Calculated properties

Calculations on Zr2VNi3 in R-3m with r²SCAN yield an energy of formation of -0.3 eV per atom.
Calculations on Pd4LiAg2 in Immm, No. 71 with SevenNet-0 (machine-learned potential) yield an energy of formation of -0.2 eV per atom.
In experiments on NpBr3 (P63/m), the formation enthalpy is -725 kJ/mol (hexagonal, 298 K). With GGA-PBEsol, we obtain for NpBr3 in P63/m an energy of formation of -1.4 eV per atom.
Experimentally, TaAl3 (I4/mmm) has a formation enthalpy of -95.3 kJ/mol (298 K, Knudsen effusion mass spectrometry). Calculations on D022 TaAl3 in I4/mmm with PET-OMat-S (machine-learned potential) yield an energy of formation of -0.3 eV per atom.
Calculations on Sc2O in P-3m1, No. 164 with BLYP yield an energy of formation of -2.1 eV per atom.
With r2SCAN+D3(BJ), we obtain for C10H10Cl4N2Pt in C2/m, No. 12 an energy of formation of -0.3 eV per atom.
Calculations on Sr2Zn3Ga4Si in P-4m2, No. 115 with r²SCAN yield an energy of formation of -0.4 eV per atom.
Calculations on Gd2Mo2O7 in C2/m, No. 12 with r²SCAN (remark: doubtful: it includes the strain energy of another functional's geometry) yield an energy of formation of -2.7 eV per atom.
Calculations on Zn4HfGeO8 in C2/m, No. 12 with GGA-PBEsol yield an energy of formation of -1.9 eV per atom.
Calculations on GaAl5N5Sb in P3m1 with BEEF-vdW (remark: doubtful: it includes the strain energy of another functional's geometry) yield an energy of formation of -1.1 eV per atom.
Calculations on CdScPdNi in F-43m, No. 216 with GGA-PBEsol yield an energy of formation of -0.5 eV per atom.
Calculations on Ni2HfGe2 in I4/mmm, No. 139 with MS0 yield an energy of formation of -0.5 eV per atom.